Computed values

Task: estimate the r2SCAN+rVV10 result for the palladium diantimonide (100) [Pa-3]/vanadium nitride (100) [Fm-3m] interface.
Answer: work of separation 1.01 J/m², shortest distance across 2.76 Å and contact potential 0.92 eV

Q: What does r2SCAN with HSE06 band edges give for zinc telluride (001) contacted by Ti₃Cu₄ (remark: this method failed its lab check)?
A: The electron barrier is 0.92 eV and the hole barrier is 1.04 eV.

Task: estimate the r2SCAN+rVV10 result for the barium titanate (010) [Amm2]/copper aluminum diselenide (110) [I-42d] interface.
Answer: work of separation 1.33 J/m², shortest distance across 1.77 Å and interface dipole -1.64 eV

Task: estimate the r2SCAN+rVV10 result for the TiRu(110) [Pm-3m]/alumina(100) [C2/m] interface.
Answer: shortest distance across 2.19 Å and interface dipole 1.35 eV

Task: estimate the r2SCAN+rVV10 result for the Cu₂SnTe₃(121) [Imm2]/barium nickelate (10-10) [P6₃/mmc] interface (remark: this method failed a lab check: work of separation).
Answer: work of separation 0.62 J/m²

Task: estimate the r2SCAN meta-GGA result for W₃Ta in contact with a-HfSiO₄ (remark: a learned potential made the glass).
Answer: work function of the parted electrode 4.165 eV and unrelaxed work of separation 1.886 J/m²

Q: What does r2SCAN+rVV10 give for the InGaP₂(112) [P-4m2] [zincblende (110)]/AlInP₂(100) [P-4m2] [zincblende (110)] interface, fit 3?
A: The work of separation is 2.03 J/m², the shortest distance across is 2.38 Å and the interface dipole is -0.10 eV.

Task: estimate the r2SCAN meta-GGA result for Ta5B6 on diamond(111).
Answer: interface energy 3.09 J/m²